Q: What does PBEsol at r2SCAN's lattice give for the B-S pair (BSi–SC) in 4H-carborundum (4H polytype, charge +1, Cs symmetry)?
A: The average distance between the defect B atom and 3 neighboring C atoms is 1.681 Å.